crystal, space group, case, theory, result
trigonal GeSnS2Te2, "P3m1, No. 156", -, rVV10, cell volume per atom 27 Å³ per atom
monoclinic ZnMoO4, "P21/c, No. 14", "(001) biaxial strain, ε = -0.5%", r2SCAN+D3(BJ), polarization-averaged long-wavelength refractive index 1.521
tetragonal Hf2GeN4, "I-42d, No. 122", -2.4% [001] uniaxial strain, BEEF-vdW, cell volume per atom 13 Å³ per atom
tetragonal MgAl2Se4, "P-42m, No. 111", -, PBEsol, G_H 19.20 GPa; E_Hill 49.84 GPa; elastic stiffness c11 61.18 GPa; elastic stiffness c12 45.70 GPa; elastic stiffness c13 27.45 GPa